Simulation summary

crystal	symmetry	system	theory	remark	result
RbBr₂I	P4/mmm, #123	-	PET-MAD-S 1.6 (machine-learned potential)	-	average volume per atom 57 A^3/atom
SnCoF₆	Fm-3m, #225	-	PET-OMat-S (machine-learned potential)	-	bulk elastic modulus 77 GPa
sigma-Ni2P2O7	P21/c	-2% biaxial strain in the (001) plane	HSEsol	not the ground state	calculated bandgap 4.9 eV
GaAlB2N4	Cm	-2% biaxial strain in the (100) plane	MACE-MPA-0 (machine-learned potential)	-	average volume per atom 8 A^3/atom
SnGe	F-43m, #216	+3% biaxial strain in the (001) plane, other dimensions held	DFT-PBEsol	-	mean nearest-neighbour distance 2.698 Å; min. Sn–1NN distance 2.698 Å; maximum first-shell Sn–neighbour separation r_max 2.698 Å
Ti₂HfSr₃O₉	P-3m1, #164	+1.5% biaxial strain in the (0001) plane	DFT-HSE06	-	calculated bandgap 3.6 eV
PtCo₂Fe₃	P-3m1, #164	on the lattice of Fe3Co2Ni	DFT-PBE	-	density of states within about 0.2 eV of the Fermi energy 1.042 states/eV per atom; spin polarization P close to the Fermi level -73.15 %; highest spin magnetic moment among all atomic sites 2.705 μB
InSe (indium monoselenide)	Pnnm, #58	-	DFT-PBEsol	-	Hill shear modulus 19.54 GPa; E_Hill 49.04 GPa; highest Γ-point phonon frequency of the simulation cell 223.6 cm^-1; Poisson's ratio (Hill) 0.255; v_L (polycrystal) 3.068 km/s; v_t (polycrystal) 1.759 km/s